{"formula": "elementary step NH3* → NH2* + H* on EtCp-covered Ir(211) (1.6 EtCp nm⁻²)", "case": "slab cell with a surface area of 1.82 nm²", "xc": "rev-vdW-DF2", "remark": "this method missed its lab check on clean surfaces' barriers; the clean surface's cell may differ in width", "E_TS(covered) − E_TS(clean), both relative to the gas phase [eV]": 0.30}
{"formula": "reaction Ru(PhEt)(chd)* → Ru(cyclo[C(CH2CH2)CHCHCHCHCH])(chd)* + H* on Ru(10-15) precovered with 5.9 O per nm²", "case": "1.69 nm² cell, PhEt: ethylbenzene, chd: 1,3-cyclohexadiene", "xc": "optB88-vdW//rev-vdW-DF2", "remark": "the same calculation in rev-vdW-DF2 missed its lab check on clean surfaces' barriers; the layer rearranges into a higher form than its reference, and a lower one may exist; the search may have missed a lower arrangement of the layer; the clean surface was searched harder than the layer", "E_TS(covered) − E_TS(clean), both relative to the gas phase [eV]": 2.19}